DFT results

tetragonal NaPtGe3 in I4mm was studied in r²SCAN with spin-orbit coupling, where its mean spin splitting at the Fermi level in r2SCAN equals 149 meV.